NbWTi2O8 (space group P2/m), ε_biax = -1% in the (010) plane; PBEsol; volume per atom 10.8 Å^3/atom
CdZn4S5 (space group R3m); PET-OMat-S (machine-learned potential); volume per atom 21.3 Å^3/atom
BaSr3Pb4 (space group Cm), +0.5% biaxial strain in the (001) plane; PBE; volume per atom 39.0 Å^3/atom
Al4TeSeS2 (space group P3m1), under 3 GPa pressure; r2SCAN+D3(BJ); volume per atom 22.9 Å^3/atom